Simulation summary

Calculations on tetragonal ZrCo2As2 [I4/mmm] (in the unit cell of ZrCo2P2) with PBEsol yield a lowest optical phonon at the zone centre (negative if imaginary) of 148.6 cm⁻¹. Calculations on ZrZn2Si [P4/mmm] with PBEsol yield a lowest optical phonon at the zone centre (negative if imaginary) of 121.4 cm⁻¹, a resistivity from phonons at 300 K (in the basal plane) of 8.502 μΩ cm, a resistivity from phonons at 300 K (along c) of 12.19 μΩ cm, an electron-phonon coupling constant λ of 0.270 and an electrons' mean free path at 300 K of 14.42 nm. Calculations on trigonal TaNb2VC4 [P3m1] (in the unit cell of TaNb2SiC4) with PBEsol yield a lowest optical phonon at the zone centre (negative if imaginary) of 73.18 cm⁻¹. With GFN1-xTB (tight binding), we obtain for monoclinic Sn2GeSi [C2] a lowest optical phonon at the zone centre (negative if imaginary) of 21.53 cm⁻¹. Calculations on trigonal Cs6Te2SeS [P3] (in the unit cell of Fr6Te2SeS) with HSE06 yield a lowest optical phonon at the zone centre (negative if imaginary) of 36.00 cm⁻¹. With rVV10, we obtain for rhombohedral Mg3AlGaSe6 [R3m] (under uniaxial strain of +3% in the [1-100] direction) a lowest optical phonon at the zone centre (negative if imaginary) of 20.23 cm⁻¹. With r2SCAN, we obtain for KRb3Sr4Bi4 [I4mm] (+3.6% biaxial strain in the (001) plane) a lowest optical phonon at the zone centre (negative if imaginary) of 15.99 cm⁻¹. With r2SCAN, we obtain for rhombohedral Na2PbHgCl6 [R3] (under uniaxial strain of -0.75% in the [1-100] direction) a lowest optical phonon at the zone centre (negative if imaginary) of 51.09 cm⁻¹, a mean electronic relative permittivity of 3.515 and a long-wavelength refractive index (mean over directions) of 1.875. With PET-MAD-S 1.6 (machine-learned potential), we obtain for orthorhombic BaYCuSe3 [Cmcm] a lowest optical phonon at the zone centre (negative if imaginary) of 51.79 cm⁻¹. Calculations on monoclinic Mg6Ga3Si2Ge [C2] ((001) biaxial strain, ε = -2.4%) with PBEsol yield a lowest optical phonon at the zone centre (negative if imaginary) of 75.15 cm⁻¹. Calculations on tetragonal ZnTiN2 (zinc titanium nitride) [I-42d] with PET-MAD-S 1.6 (machine-learned potential) yield a lowest optical phonon at the zone centre (negative if imaginary) of 166.3 cm⁻¹. Calculations on monoclinic hafnium molybdate [C2/c] with r2SCAN yield a lowest optical phonon at the zone centre (negative if imaginary) of 68.84 cm⁻¹, a mean electronic relative permittivity of 4.472 and a long-wavelength refractive index (mean over directions) of 2.115. With PBEsol, we obtain for tetragonal TiNbMoZn [P4mm] (-3% [001] uniaxial strain, lateral dimensions fixed) a lowest optical phonon at the zone centre (negative if imaginary) of 157.7 cm⁻¹. Calculations on monoclinic GeSe2O6 [P21/c] ((100) biaxial strain, ε = +0.5%) with PBEsol yield a lowest optical phonon at the zone centre (negative if imaginary) of 75.59 cm⁻¹, a mean electronic relative permittivity of 3.646 and a long-wavelength refractive index (mean over directions) of 1.909. With r²SCAN+D3(BJ), we obtain for tetragonal Na2YGaS4 [I-4] (remark: doubtful: it relaxed to a cell whose proportions differ from the given one's by over 8%) a lowest optical phonon at the zone centre (negative if imaginary) of 89.64 cm⁻¹, a mean electronic relative permittivity of 4.141, a long-wavelength refractive index (mean over directions) of 2.035 and a birefringence (extraordinary less ordinary index) of -0.052. With PBEsol, we obtain for tetragonal Cs2CaH2F2 [I4/mmm] a lowest optical phonon at the zone centre (negative if imaginary) of 50.98 cm⁻¹, a mean electronic relative permittivity of 2.898, a long-wavelength refractive index (mean over directions) of 1.702 and a birefringence (extraordinary less ordinary index) of -0.014. Calculations on tetragonal Ba2TlO3Br [P4/nmm] with r2SCAN yield a lowest optical phonon at the zone centre (negative if imaginary) of -34.32 cm⁻¹, a mean electronic relative permittivity of 4.708 and a long-wavelength refractive index (mean over directions) of 2.170. With r2SCAN, we obtain for Mg2Pb2SnS5 [R3m] (-1.2% uniaxial strain along [0001]) a lowest optical phonon at the zone centre (negative if imaginary) of 34.82 cm⁻¹. Calculations on tetragonal Sc2IrAg [P4/mmm] with MACE-MPA-0 (machine-learned potential) yield a lowest optical phonon at the zone centre (negative if imaginary) of 82.33 cm⁻¹. Calculations on trigonal BaY2Se3 [P-3m1] with MACE-MPA-0 (machine-learned potential) yield a lowest optical phonon at the zone centre (negative if imaginary) of 73.54 cm⁻¹. Calculations on monoclinic ZnHgSe2 [Cm] (under uniaxial strain of +2% in the [001] direction) with MACE-MPA-0 (machine-learned potential) yield a lowest optical phonon at the zone centre (negative if imaginary) of 19.14 cm⁻¹. Calculations on tetragonal B3N2As [I-4m2] (under uniaxial strain of +2.25% in the [110] direction) with r2SCAN yield a lowest optical phonon at the zone centre (negative if imaginary) of 272.4 cm⁻¹, a mean lattice thermal conductivity at 300 K of 72.01 W/(m K) and a mean lattice thermal conductivity at 300 K with a single isotope of each element of 74.58 W/(m K). Calculations on rhombohedral La2AsTe [R-3m] ((11-20) biaxial strain, ε = -1%) with r2SCAN yield a lowest optical phonon at the zone centre (negative if imaginary) of 98.33 cm⁻¹. With PET-OMat-S (machine-learned potential), we obtain for hexagonal SrIr5 [P6/mmm] a lowest optical phonon at the zone centre (negative if imaginary) of -45.78 cm⁻¹. With PBEsol, we obtain for Cs3Au2Br [Immm] a lowest optical phonon at the zone centre (negative if imaginary) of 24.80 cm⁻¹, a mean electronic relative permittivity of 3.521 and a long-wavelength refractive index (mean over directions) of 1.877. Calculations on orthorhombic MgScNO [Pmma] with SevenNet-0 (machine-learned potential) yield a lowest optical phonon at the zone centre (negative if imaginary) of 113.9 cm⁻¹. With PBEsol, we obtain for tetragonal Rh4NiIrAl6 [I4/mmm] a lowest optical phonon at the zone centre (negative if imaginary) of 104.1 cm⁻¹. With SevenNet-0 (machine-learned potential), we obtain for orthorhombic MgCuO2 [Cmme] a lowest optical phonon at the zone centre (negative if imaginary) of 111.8 cm⁻¹. With r2SCAN, we obtain for cubic AlAu3 [Pm-3m] a lowest optical phonon at the zone centre (negative if imaginary) of 38.72 cm⁻¹. Calculations on tetragonal Mn2CoZn [P4mm] (under 5 GPa pressure) with HSE06 (remark: doubtful: it relaxed to a cell whose proportions differ from the given one's by over 8%) yield a lowest optical phonon at the zone centre (negative if imaginary) of 158.3 cm⁻¹. With r2SCAN, we obtain for orthorhombic Ga2In4N3As3 [Pmm2] a lowest optical phonon at the zone centre (negative if imaginary) of 44.12 cm⁻¹. With HSE06, we obtain for cubic BaFeO3 (under 6 GPa pressure) a lowest optical phonon at the zone centre (negative if imaginary) of 180.8 cm⁻¹.